ordered PtSi0.5Ge0.5 (Pmc21, no. 26); r²SCAN (remark: doubtful: it includes the strain energy of another functional's geometry); ΔH_f -0.57 eV per atom
pyrite-type RhTe2; r²SCAN; ΔH_f -0.44 eV per atom
Cu5Zn (P-3m1); GGA-PBE (remark: doubtful: it includes the strain energy of another functional's geometry); ΔH_f 0.00 eV per atom
CaMoO4 (I41/a, no. 88); LDA; ΔH_f -2.85 eV per atom [experiment: formation enthalpy -1546 kJ/mol (tetragonal, 298 K)]